{"formula": "Al2InAu2", "sg": "P63/mmc, no. 194", "xc": "r2SCAN meta-GGA", "unscreened free-carrier plasma energy ħω_p [eV]": 6.48, "smallest eigenvalue of the unscreened plasma frequency tensor [eV]": 5.50, "energy of the lowest plasmon mode [eV]": 8.98, "plasmonic quality factor −ε_1/ε_2 at 633 nm": 0.34, "absorptance averaged over the solar spectrum in the opaque limit [%]": 28, "visible light transmittance of a 10 nm film [%]": 24}